| Crystal | System | Theory | Remark | ¹⁷O quadrupole coupling constant (C_Q) [MHz] |
|---|---|---|---|---|
| underdense amorphous InGaZnO4 of density 5.53 g/cm³ | O atom (bonded to 1 In, 1 Ga and 1 Zn; 3.06 Å from the defect) at an O vacancy (charge +2; the missing O was bonded to 2 In and 1 Zn; nearest metals Zn at 2.8 Å, In at 2.9 Å, Zn at 3.2 Å, In at 3.3 Å and Ga at 3.6 Å) | HSE06 on r2SCAN geometries | such values missed their lab check; a learned potential made the glass | 5.36 |